First-principles data

With LDA, we obtain for ordered Hf0.5Zr1.5CN (Cm, no. 8) (biaxial ε_∥ = -1.5%, (001) plane) a volume of 12 Å³/atom. With r2SCAN, we obtain for NiFe2MoO6 (R3) a net magnetic moment of 0.6 μB/atom. With PBEsol+D3, we obtain for LiSbS2 (R-3m, no. 166) a calculated smallest direct gap of 0.836 eV. With LAK, we obtain for cubic perovskite calcium titanium oxide (at p = 2.5 GPa) a calculated smallest direct gap of 3.019 eV. When CaTiO3 (orthorhombic perovskite, Pnma) at ambient pressure is measured, the smallest direct gap is 3.5 eV (Gamma-Gamma, approximate).